Computed values

Calculations on tetragonal NbTiO4 (P-4m2) (under 6 GPa pressure) with DFT-PBEsol yield a relative volume change of -3.227 %.
Calculations on tetragonal NbFeBa2O6 (P4/mmm) (under biaxial strain of -2% in the (110) plane) with AM05 (remark: not the ground state) yield a net magnetic moment μ of 0.38 μB per atom.